| Crystal | Space group | Case | Theory | Bader charge on Os at the saddle point [e] | Magnetic moment of Os at the transition state [Bohr magnetons] | V_rel (saddle point) [Å³] | Minimum Os-Al distance at the transition state [Å] | Minimum Os-Ru distance at the transition state [Å] |
|---|---|---|---|---|---|---|---|---|
| RuAl (ruthenium monoaluminide) | Pm-3m | vacancy-mediated Os diffusion, on the Al sublattice, in a pair with one Al vacancy | r²SCAN | -2.22 | 0.14 | 4.0 | 2.36 | 2.62 |